Calculated properties

According to golden rule on k·p from HSE with spin-orbit coupling, exact exchange interpolated by composition, In2PSb at −2% strain has a bimolecular recombination coefficient B of 0.410 10⁻¹⁰ cm³/s.
According to RPBE, ZrIn3 (112) (I4/mmm, #139) has a DFT-RPBE adsorption energy E_ads of H of -0.16 eV, a RPBE E_ad(CO) of -1.34 eV and a ΔE_H* − ΔE_CO* from RPBE of 1.18 eV.
According to DFT (PBE), La2Sb (112) (I4/mmm, #139) has an electron work function of 2.92 eV.
According to HSE06 multiphonon and radiative capture coefficients in Shockley-Read-Hall statistics, Ga24In12N36:Ca (10 nm thick) has a log10 of the SRH recombination lifetime of -4.12 s.
According to hybrid DFT (HSE06), TlBiO2Cl2 (Pmma) has a calculated E_g^dir of 2.20 eV.
According to DFT (PBE), VMo (110) (P4/nmm, #129) has an electron work function of 4.61 eV.
According to DFT (r2SCAN), LaHo2Ni2 (C2/m, #12) (remark: 4f moments left out; the magnetic order is undecided) has a site magnetic moment (max.) of 0.05 μ_B, a volume magnetization μ_0M of 0.03 T, a modulus of the electron spin polarization P(E_F) of 10 % and a lowest energy among non-FM spin configurations, referenced to FM of 2.8 meV per magnetic atom.
According to DFT (r2SCAN), Mo2MnB4 (Immm, #71) (no spin) has a volume per atom of 9.1 Å3/atom.
At the hybrid DFT (HSE06) level, NaPaO3 (R-3, #148) shows a calculated band-gap energy of 5.19 eV.
At the DFT (PBE) level, CsCl-type PdBe (110) shows a γ_surf of 1.65 J m⁻².
At the hybrid DFT (HSE06) level, Na2PdCl4 (P21/c, #14) shows a calculated band-gap energy of 2.87 eV.
According to DFT (r2SCAN), MgAl6C3O4 (R3, #146) has a total magnetic moment per atom of 0.00 Bohr magnetons per atom.
At the r2SCAN+rVV10 level, Th2TlC2Te2 (001) (C2/m, #12) (another cut) shows a γ_surf of 0.55 J m⁻².
According to DFT (r2SCAN), Rh4As2P3Te3 (R3, #146) has a calculated band-gap energy of 0.00 eV.
At the r2SCAN+rVV10 level, K2C2 (Immm, #71) shows a total magnetic moment per atom of 0.00 Bohr magnetons per atom.
According to VASP (PBE), 0.65 µm of Al3InP4, doped to 1e15 cm⁻³ (remark: an upper limit) has a log₁₀ tunnelling current density at breakdown of -20 A/cm².
According to RPBE, IrB3S3 (Cm, #8) (compare: mixture) has a DFT-RPBE band gap energy E_g of 2.33 eV.
According to DFT (r2SCAN), Th3CN2 (001) (Immm, #71) has a γ_surf of 1.08 J m⁻².
According to hybrid DFT (HSE06), NpO3 (I4/mcm, #140) has a formation energy per atom of -2.88 eV/atom.
At the DFT code (PBEsol) level, Al2O3: α-Al2O3 with 1 C and 1 H added, and 1 Al and 2 O removed, in charge state +2, structure 6dd3cc shows an energy difference ΔE with respect to the starting configuration of -0.52 eV.
According to DFT (r2SCAN), Ag2ZnBr4 (I-4, #82) has a total magnetic moment per atom of 0.00 Bohr magnetons per atom.
At the VASP (r2SCAN) level, Ge-doped InP (1×10¹³ cm⁻³) under +0.45% strain (remark: the next with an even envelope) shows an energy separation to the next level of 21.6 meV.
According to DFT (PBE), Pd2B2O (I4/mmm, #139) has a volume per atom of 14.2 Å3/atom.
At the hybrid DFT (HSE06) level, Ac2SbO2 (Cmce, #64) shows a calculated band-gap energy of 1.00 eV.
At the r2SCAN+rVV10 level, eringaite (Ca3Sc2Si3O12) shows a formation energy per atom of -3.52 eV/atom.
At the DFT (r2SCAN) level, LiCo(CO3)2 (R-3, #148) shows a formation energy per atom of -1.56 eV/atom.
According to DFT (r2SCAN), RbHo3Al10C10 (P63/mmc) has a formation energy per atom of -0.37 eV/atom.
At the DFT (r2SCAN) level, the (20-21) surface of Ac3Mg3Ni2Ag (P-62m) (no spin) shows a γ_surf of 0.85 J m⁻².
At the r2SCAN ΔSCF with a full core hole level, a surface of H3CO–Si–Si(O)–Br dimers strained by +1.5% shows a ΔE_B(O 1s) of -0.63 eV, a Si 2p chemical shift for the left atom of 0.73 eV and a Si 2p binding energy shift of the right atom of 1.23 eV.
According to DFT (PBE), Pt2In3 (P-3m1) has a crystallographic density D_x of 11.75 g/cc, an E_hull (compound itself excluded from the hull) of 15 meV/atom, a crystal binding energy relative to isolated atoms of 4.07 eV/atom and a N(E_F) of 0.24 per eV per atom.
According to DFT (r2SCAN), LaEu2O4Br (R-3m, #166) has a calculated E_g^dir of 0.36 eV.
At the DFT (r2SCAN) level, Zr3Nb2Ga3B (10-10) (P63/mcm, #193) shows an electron work function of 4.96 eV.